Simulation summary

tetragonal Ce2BiO2 [I4/mmm, tetragonal] by PBEsol (remark: doubtful) → mean density of states in a window of roughly ±0.2 eV centred on EF 1.997 states/eV per atom
tetragonal LaAlGe (lanthanum aluminum germanide) [I4_1md, tetragonal], (110) surface, 4.5 Å film by PBE → mean density of states in a window of roughly ±0.2 eV centred on EF 0.303 states/eV per atom
orthorhombic ordered Hf0.5Zr0.5Si [Pmc2_1, orthorhombic], (010) surface, 5.2 Å film by PBEsol → mean density of states in a window of roughly ±0.2 eV centred on EF 1.016 states/eV per atom
orthorhombic AuSn2Sb2 [Aea2, orthorhombic], (100) surface, 6.6 Å film by PBEsol → mean density of states in a window of roughly ±0.2 eV centred on EF 0.590 states/eV per atom
cubic Ni2AuSn [Fm-3m, cubic], (110) surface, 8.8 Å film by PBE → mean density of states in a window of roughly ±0.2 eV centred on EF 0.652 states/eV per atom
monoclinic WTiS2Se2 [Cm, monoclinic], isolated sheet, 1 layer by LDA → mean density of states in a window of roughly ±0.2 eV centred on EF 0.460 states/eV per atom
monoclinic TiW [P2_1/m, monoclinic], (001) surface, 5.1 Å film by PBEsol → mean density of states in a window of roughly ±0.2 eV centred on EF 1.947 states/eV per atom
LaI2 [I4/mmm] by revPBE → mean density of states in a window of roughly ±0.2 eV centred on EF 0.324 states/eV per atom, average band velocity magnitude at EF 5.412 10⁵ m/s
orthorhombic CoCuSi2 [Pmn2_1, orthorhombic] by LDA → mean density of states in a window of roughly ±0.2 eV centred on EF 0.388 states/eV per atom
HfSnS2Se2 [P2/m], sheet, 1 layer by LDA → mean density of states in a window of roughly ±0.2 eV centred on EF 0.199 states/eV per atom
HfTe2 [P-3m1], sheet, 2 layers by SCAN → mean density of states in a window of roughly ±0.2 eV centred on EF 0.235 states/eV per atom
monoclinic HfTaS2Te2 [P2/m, monoclinic], isolated sheet, 2 layers by rev-vdW-DF2 → mean density of states in a window of roughly ±0.2 eV centred on EF 0.521 states/eV per atom
monoclinic PtPd2Hg [C2/m, monoclinic] by vdW-DF-C09 → mean density of states in a window of roughly ±0.2 eV centred on EF 0.934 states/eV per atom, average band velocity magnitude at EF 3.098 10⁵ m/s
Ag2In5, (001) surface slab, about 7 Å thick ({210} on the underlying cubic axes), with Au for the outermost In by PBE (remark: doubtful) → mean density of states in a window of roughly ±0.2 eV centred on EF 0.354 states/eV per atom
orthorhombic MoRuN2 [Pnnm, orthorhombic], (100) surface, 7.4 Å film by LDA → mean density of states in a window of roughly ±0.2 eV centred on EF 0.545 states/eV per atom
monoclinic Ag2CuSn [P2_1/m, monoclinic], (100) surface, 14.6 Å film by PBEsol → mean density of states in a window of roughly ±0.2 eV centred on EF 0.299 states/eV per atom
orthorhombic ordered W0.5Mo0.5Si2 [Cmmm, orthorhombic], (100) surface, 9.0 Å film by PBEsol → mean density of states in a window of roughly ±0.2 eV centred on EF 0.442 states/eV per atom
trigonal CoIr2 [P-3m1, trigonal], (0001) surface, 19.1 Å film by RPBE → mean density of states in a window of roughly ±0.2 eV centred on EF 1.250 states/eV per atom, degree of spin polarisation around EF -13.35 %, largest on-site spin moment 1.609 μ_B
cubic Fe (iron) [Fm-3m, cubic] by r2SCAN (remark: doubtful) → mean density of states in a window of roughly ±0.2 eV centred on EF 1.563 states/eV per atom, average band velocity magnitude at EF 3.836 10⁵ m/s
tetragonal ordered Si1.5Ge0.5C [I-4m2, tetragonal], (100) surface, 8.1 Å film by PBE → mean density of states in a window of roughly ±0.2 eV centred on EF 0.179 states/eV per atom
orthorhombic PdNiGaAs [Pmn2_1, orthorhombic], (010) surface, 16.9 Å film by LDA → mean density of states in a window of roughly ±0.2 eV centred on EF 0.466 states/eV per atom
orthorhombic Hf2Al3 [Fdd2, orthorhombic], (100) surface, 9.5 Å film by r2SCAN+rVV10 → mean density of states in a window of roughly ±0.2 eV centred on EF 0.644 states/eV per atom
orthorhombic AgCu2Sn [Pmmn, orthorhombic], (100) surface, 8.8 Å film by PBEsol (remark: doubtful) → mean density of states in a window of roughly ±0.2 eV centred on EF 0.254 states/eV per atom
tetragonal LaIrSi3 [I4mm, tetragonal] by r2SCAN → mean density of states in a window of roughly ±0.2 eV centred on EF 0.301 states/eV per atom
tetragonal Y2BiO2 [I4/mmm, tetragonal] by r2SCAN (remark: doubtful) → mean density of states in a window of roughly ±0.2 eV centred on EF 0.116 states/eV per atom
HfZrC2 [R-3m], (10-10) surface, 4.7 Å film by PBEsol → mean density of states in a window of roughly ±0.2 eV centred on EF 0.828 states/eV per atom
CoNiSi4, (100) surface slab, about 8 Å thick ({110} on the underlying cubic axes), with Ir for the outermost Co by PBEsol → mean density of states in a window of roughly ±0.2 eV centred on EF 0.327 states/eV per atom
monoclinic ordered PtGe0.5Si0.5 [P2_1/m, monoclinic] by PBE → mean density of states in a window of roughly ±0.2 eV centred on EF 0.262 states/eV per atom
tetragonal Mo2Cr [I4/mmm, tetragonal], (110) surface, 4.3 Å film by r2SCAN (remark: doubtful) → mean density of states in a window of roughly ±0.2 eV centred on EF 1.030 states/eV per atom
cubic MgAg2La [Fm-3m, cubic], (110) surface, 7.6 Å film by PBEsol → mean density of states in a window of roughly ±0.2 eV centred on EF 0.693 states/eV per atom
Ta2VC3 [Immm], (001) surface, 18.5 Å film by PBE → mean density of states in a window of roughly ±0.2 eV centred on EF 0.514 states/eV per atom
WC-type molybdenum phosphide, (11-20) surface, 8.1 Å film by PBE → mean density of states in a window of roughly ±0.2 eV centred on EF 0.952 states/eV per atom